DFT results

α-quartz germanium dioxide in No. 152, (Hf_Ge–V_O) defect complex, charge +1, spin 1/2, about C1 symmetry, nucleus: Ge with 3 O at 1.77 to 1.78 Å, with the most spin
functional: DFT-HSE06
remark: this charge is never the stable one; the isotropic part lacks core polarization
principal HFCC A(⁷³Ge), smallest in magnitude: -627 MHz
⁷³Ge A-tensor principal component (second largest in magnitude): -628 MHz
largest-magnitude principal value of the ⁷³Ge hyperfine tensor: -695 MHz

germanium, (S_Ge–V_Ge) defect complex, at the measured lattice, charge -1, spin 1/2, about Cs symmetry, nucleus: Ge with 3 Ge at 2.48 to 2.53 Å, with the most spin, mean of 2 alike
functional: DFT-HSE06
remark: probably depends on the cell's size; sensitive to the k-mesh; the isotropic part lacks core polarization
principal HFCC A(⁷³Ge), smallest in magnitude: -180 MHz
⁷³Ge A-tensor principal component (second largest in magnitude): -182 MHz
largest-magnitude principal value of the ⁷³Ge hyperfine tensor: -201 MHz